Simulation summary

Crystal	Space group	System	Theory	Remark	Result
TiPt2S2Se4	P-3m1	P substituting for Se (site 1 of 2), 1 in 16	r2SCAN+D3(BJ)	-	substitution energy 0.8 eV
1T-VS2	P-3m1	-	rVV10	-	volume 18 Å³/atom
monoclinic Pd5Se	C2/m	-	SevenNet-0 (machine-learned potential)	-	shear modulus (Hill average) 19.59 GPa; Young's modulus (Hill average) 55.95 GPa; Poisson's ratio (Hill average) 0.428; longitudinal speed of sound in a polycrystal 3.819 km/s; transverse speed of sound in a polycrystal 1.358 km/s; elastic Debye temperature 182.6 K
monoclinic CoCr2Se4	C2/m	(001) slab, 10.9 Å film	DFT (PBEsol)	-	work function 5.0 eV
tetragonal Rh3In	I4/mmm	Ni on the Rh site (site 2 of 2), 16.7% Ni	r2SCAN meta-GGA	-	density of states within about 0.4 eV of the Fermi level 0.940 states/eV per atom; spin polarisation near the Fermi level 4.85 %; net spin moment of the cell 1.787 μB; largest spin moment on one atom 0.615 μB
tetragonal CaLa9Y2	P4/mmm	neutral Ca antisite on the La site (site 1 of 4), 24-atom cell, from the pure elements	TM	doubtful: it includes the strain energy of another functional's geometry	defect formation energy 0.0 eV
ScZr8	I4/mmm	-	MACE-MPA-0 (machine-learned potential)	-	shear modulus (Hill average) 24.70 GPa; Young's modulus (Hill average) 67.01 GPa; elastic constant C11 127.5 GPa; elastic constant C12 34.92 GPa; elastic constant C13 71.60 GPa; elastic constant C33 89.76 GPa
scheelite LuVO4	-	(101) slab, 13.5 Å film	HSE12s	-	electron affinity 2.5 eV
monoclinic PdPtNi3	Pm	-	r2SCAN meta-GGA	-	net moment 0.6 μB/atom
triclinic HfNbTi2C4	P-1	-	DFT (PBEsol)	-	volume 11 Å³/atom
monoclinic Li5CuO4	C2/m	-	SevenNet-0 (machine-learned potential)	-	energy of formation -1.6 eV/atom
tetragonal SrAuZnSi2	I-4m2	(100) slab, 4.3 Å film	N12	-	work function 3.2 eV